DFT results

Within PBE0-D3(BJ)//ωB97X-D3(BJ), the gas-phase dissociative electron attachment e⁻ + SiMeBr3 → SiBr3⁻ + CH3 (remark: not checked against measurements) is found to have a thermochemical threshold energy at 0 K of 0.70 eV. Titanium on the molybdenum site at a pure edge dislocation with Burgers vector along ⟨100⟩ in Mo (space group Im-3m) (b = ⟨100⟩, ξ ∥ ⟨011⟩, (011) glide plane, defect repeated periodically every 8.9 Å along the line) was studied in r2SCAN on PBEsol geometries (remark: this method missed its lab check in other metals), where its binding energy to the dislocation (positive if they attract) equals 0.05 eV. A C atom (in C9H17HfN2; bonded to H, 2 C and Hf; one of 5 alike) of the adsorbed product of the step Si-H* + HfCp(NMe2)3 → Si-Hf(C5H5)(NMe2)2* + HNMe2 on (2×1)-reconstructed Si(100) surface with each dimer atom capped by one H (coverage 0.85 × 10¹⁴ cm⁻²) was studied in r2SCAN+rVV10 (remark: the product may have lower forms), where its bond length C-H equals 1.08 Å, its shortest bond length C-C equals 1.41 Å, its longest bond length C-C equals 1.42 Å, its bond length C-Hf equals 2.52 Å and its height above the adsorbate-free surface's top heavy atom equals 2.7 Å. Within PBEsol (partly with r2SCAN force constants) + T-matrix and Boltzmann transport, Cr on B's site in BN (space group F-43m) (charge +1, 2 unpaired electrons, no free-carrier scattering, 1e20 defects/cm³) (remark: the same calculation in r2SCAN missed its lab check on dopants that give free carriers; the defect's scattering is probably a little low; leaves out scattering by the defect's spin or reorientation; from a small supercell, whose images affect the defect strongly) is found to have a mean phonon-defect scattering rate (3 THz) of 0.72 ns⁻¹, a mean phonon-defect scattering rate (4 THz) of 3.6 ns⁻¹, a mean phonon-defect scattering rate (6 THz) of 210 ns⁻¹, a mean phonon-defect scattering rate (8 THz) of 200 ns⁻¹, a mean phonon-defect scattering rate (12 THz) of 75 ns⁻¹ and a mean phonon-defect scattering rate (16 THz) of 100 ns⁻¹. the gas-phase ligand-exchange reaction SiF4 + Al(C2H5)3 → SiF3CH2CH3 + Al(C2H5)2F was studied in ωB97X-D3(BJ), where its activation entropy at 298 K and 1 bar (from separated reactants, singlet path) equals -189.4 J/(mol K) and its zero-point contribution to the activation enthalpy (from separated reactants, singlet path) equals 9.7 kJ/mol. Within optB88-vdW//rev-vdW-DF2, the reaction Mo(N(CH3)2)4* → Mo(N(CH3)2)3* + N(CH3)2* on Si-terminated tetragonal MoSi2(112) precovered with 15.7 Si per nm² (A = 1.65 nm²) (remark: the same calculation in rev-vdW-DF2 missed its lab check on clean surfaces' barriers; the surface itself rearranges; an adsorbed state may be short-lived; the layer rearranges into a lower form than its reference; the barrier may be too high, as the path starts above the reactants' lowest state; the search may have missed a lower arrangement of the layer; the layer is metastable) is found to have a reverse activation barrier from the separately adsorbed products of 2.68 eV. An In atom (bonded to 5 O; 3.06 Å from the defect) at interstitial H (charge -1; as a hydroxyl; nearest metals Zn at 2.4 Å, In at 2.7 Å, In at 2.8 Å, Ga at 2.9 Å and In at 3.1 Å) in amorphous In-Ga-Zn-O (In:Ga:Zn = 2:2:1) was studied in DFT (r2SCAN) (remark: not checked against measurements; a learned potential made the glass; metals trap two of the electrons, and in HSE06 such forms are almost never as stable as charge +1; without the cell's charged background, about 0.2 eV higher per unit of positive charge; with the core hole its sign may differ), where its initial-state In 1s binding-energy shift (relative to its element's mean in the defect-free film) equals -0.25 eV and its initial-state In 1s binding-energy shift (relative to the same atom without the defect) equals -0.04 eV. Within DFT (PBEsol), Ti-site-substituted SrTiO3 in the perovskite structure (1 Si per 8 f.u.) (sp. gr. R-3, zero applied stress) (remark: not checked against measurements) is found to have a lowest zone-center optical phonon (40-atom cell, no LO-TO splitting) of 40 cm-1 and a highest zone-center optical phonon (40-atom cell, no LO-TO splitting) of 835 cm-1.